At the HSE06 ΔSCF on r2SCAN+rVV10 geometries level, a Zn atom (in C2H5Zn; bonded to C, and to 2 O of the surface) of the adsorbed product of the step O-H* + ZnEt2 → O-ZnEt* + C2H6 on hydroxylated w-ZnO(10-10), 3.0 OH_t + 3.0 OH_b + 3.0 H2O per nm² (areal coverage of 0.75 per square nanometer) (remark: its lab check passed, but had no case like this; the product may have lower forms) shows an EB(Zn 2p3/2) − EB(substrate Zn 2p3/2) of 0.97 eV.